First-principles data

When MnCl2⁻ formation by electron attachment to gas-phase MnCl3 with loss of a neutral chlorine atom is calculated with r²SCAN-D4//ωB97X-D3(BJ) (remark: not checked against measurements), the thermochemical threshold energy at 0 K is 0.90 eV.
We ran HSE06 on Mg_Mo in 3R-MoS2 (remark: a lower state may be missing) and found that its transition level above valence band (0/-1) is 0.13 eV, its transition level below conduction band (0/-1) is 1.21 eV, its transition level above valence band (-1/-2) is 0.72 eV and its transition level below conduction band (-1/-2) is 0.62 eV.